DFT results

We ran PBE on a two-dimensional structure of TiHfSe$_{2}$Te$_{2}$ (in-plane ε$_{xx}$ = ε$_{yy}$ = +1%) and found that its E$_{strained}$ − E$_{unstrained}$ is 1.347 meV atom⁻¹ and its mean normal membrane stress (tension positive) is 0.598 N/m.
When α-quartz SiO$_{2}$ (+1% biaxial (0001) strain at constant perpendicular cell length) is calculated with r2SCAN, the E$_{strained}$ − E$_{unstrained}$ is 0.330 meV atom⁻¹ and the avg. in-plane stress (+ = tension) is 0.891 GPa.
When monoclinic Ti$_{2}$N$_{2}$O (No. 9) ((001) plane strained biaxially by -2.4%) is calculated with PET-OMat-S (machine-learned potential), the E$_{strained}$ − E$_{unstrained}$ is 17.80 meV atom⁻¹ and the avg. in-plane stress (+ = tension) is -11.53 GPa.
When orthorhombic Nb$_{2}$HfPb$_{3}$O$_{9}$ (No. 65) ((001) plane strained biaxially by -1.2%) is calculated with PBE (remark: doubtful), the E$_{strained}$ − E$_{unstrained}$ is 4.253 meV atom⁻¹.
We ran MACE-MPA-0 (machine-learned potential) on monoclinic Si$_{7}$C (No. 12) ((001) plane strained biaxially by +2.25%) and found that its E$_{strained}$ − E$_{unstrained}$ is 8.532 meV atom⁻¹ and its avg. in-plane stress (+ = tension) is 3.361 GPa.
When hexagonal ordered W$_{0.4}$Mo$_{0.6}$N (No. 187) (uniaxial [0001] strain of +2.4%) is calculated with MACE-MPA-0 (machine-learned potential), the E$_{strained}$ − E$_{unstrained}$ is 13.73 meV atom⁻¹ and the uniaxial stress (+ tensile, − compressive) is 18.42 GPa.
When BaCaZr2O6 (No. 44) (-2.25% axial strain along [100] at fixed cross-section) is calculated with rigid-ion Morse (force field), the E$_{strained}$ − E$_{unstrained}$ is 6.953 meV atom⁻¹ and the uniaxial stress (+ tensile, − compressive) is -7.232 GPa.
When δ′-Ti$_{2}$N ((100) plane strained biaxially by -0.5%) is calculated with PET-OMat-S (machine-learned potential), the E$_{strained}$ − E$_{unstrained}$ is 0.669 meV atom⁻¹ and the avg. in-plane stress (+ = tension) is -1.760 GPa.
When a two-dimensional structure of SnGeSeTe (uniaxial strain ε$_{yy}$ = -0.8%, y in-plane and ⊥ shortest lattice vector) is calculated with PET-MAD-S 1.6 (machine-learned potential) (remark: doubtful: it relaxed to a cell whose proportions differ from the given one's by over 8%), the E$_{strained}$ − E$_{unstrained}$ is 0.008 meV atom⁻¹ and the uniaxial stress (tension positive) is -0.022 N/m.
When trigonal Al$_{3}$Ga$_{5}$Se$_{6}$S$_{2}$ (No. 156) ((0001) plane strained biaxially by +2%) is calculated with SevenNet-0+D3(BJ) (machine-learned potential), the E$_{strained}$ − E$_{unstrained}$ is 5.517 meV atom⁻¹ and the avg. in-plane stress (+ = tension) is 1.815 GPa.
When tetragonal WAu$_{2}$S$_{4}$ (No. 111) (uniaxial [110] strain of +3%) is calculated with PBE+D3(BJ), the E$_{strained}$ − E$_{unstrained}$ is 2.958 meV atom⁻¹ and the uniaxial stress (+ tensile, − compressive) is 1.361 GPa.
We ran PET-OMat-S (machine-learned potential) on Zn2SeS (P3m1) (+2% uniaxial strain along [11-20], other dimensions held) and found that its E$_{strained}$ − E$_{unstrained}$ is 2.776 meV atom⁻¹ and its uniaxial stress (+ tensile, − compressive) is 1.977 GPa.